With r²SCAN, we obtain for an O atom (bonded to 1 In and 2 Zn; 3.29 Å from the defect) at an O vacancy (charge 0; the missing O was bonded to 2 Ga and 2 Zn; nearest metals Ga at 1.2 Å, Zn at 1.8 Å, Zn at 1.9 Å, Ga at 2.6 Å and Ga at 2.9 Å) in low-density amorphous InGaZnO4 (5.53 g/cm³) (remark: not checked against measurements; a learned potential made the glass; with the core hole its sign may differ) an initial-state O 1s binding-energy shift (relative to its element's mean in the defect-free film) of -1.00 eV and an initial-state O 1s binding-energy shift (relative to the same atom without the defect) of 0.12 eV.
Calculations on substitutional Ti_Zr in a TiN(111)/o-Hf0.5Zr0.5O2/TiN(111) stack (2.8 Å from the electrode's outer plane at interface 1, at a site bonded to 6 O, 6.3×10¹³ per cm²) with LAK (remark: one site in one model; includes another atom's leaving its site; far spins add noise; not checked against measurements) yield a formation energy at the electrode's Fermi level (against hcp Ti and hcp Zr) of 0.35 eV.